Calculated properties

## ZrNbO<sub>4</sub> (I4<sub>1</sub>md), (110)-oriented surface, slab thickness = 4.8 Å
LDA results
vacuum work function: 3.97 eV

## ordered CdS<sub>0.2</sub>Te<sub>0.8</sub> (Cm)
N12 results
remark: doubtful: it includes the strain energy of another functional's geometry
formation energy from the elements: -0.40 eV atom⁻¹

## Ag1 Ra2 Re1 S6 (No. 225)
PET-MAD-S 1.6 (machine-learned potential) results
polycrystalline Poisson's ratio ν (Hill average): 0.376
polycrystalline longitudinal sound velocity: 3.450 km s⁻¹
transverse sound velocity v<sub>t</sub> of the polycrystalline aggregate: 1.539 km s⁻¹
Θ<sub>D</sub> (elastic): 177.2 K

## ScHfPt (Pnma), neutral O<sub>i</sub>, 24-atom supercell, referenced to the pure elements
SevenNet-l3i5 (machine-learned potential) results
defect formation enthalpy ΔH<sub>f</sub>: -2.16 eV